Computed values

an O vacancy with added H near the interface of monoclinic HfO2(001) on amorphous SiO2, 0.6 Å into the amorphous SiO2 from interface 1 / hybrid DFT (HSE06) (remark: one site in one model; a metastable level; its rebonding leaves an atom further out short of a bond; this method missed its lab check) / transition level above valence band of monoclinic HfO2 (0/-1): 4.48 eV